Calculated properties

When the (121) facet of strontium palladium arsenide Sr<sub>2</sub>PdAs<sub>2</sub> (Immm, No. 71) is calculated with r²SCAN, the specific surface energy is 0.62 J/m².